DFT results

monoclinic intermetallic Co2Al5 (C2/m) / PW91 / density of states within about 0.4 eV of the Fermi level 0.419 states/eV per atom
monoclinic TiTaSi4 (titanium tantalum silicide) (P21/m), v_Ti[0], supercell size: 24 atoms / PBE / density of states within about 0.4 eV of the Fermi level 0.312 states/eV per atom
Zr2InC MAX phase / r²SCAN / density of states within about 0.4 eV of the Fermi level 0.298 states/eV per atom
monoclinic intermetallic TaNbAl6 (C2/m), v_Al[0] (next to 8 Al, 2 Nb and 2 Ta), supercell size: 24 atoms / PBE / density of states within about 0.4 eV of the Fermi level 0.359 states/eV per atom